Calculated properties

With PET-OMAD-S (machine-learned potential), we obtain for Si7C5 (P31m) a formation energy of 0.0 eV/atom. With AM05, we obtain for K2Al2Se3Te (C2) (remark: doubtful: it includes the strain energy of another functional's geometry) a formation energy of -1.0 eV/atom.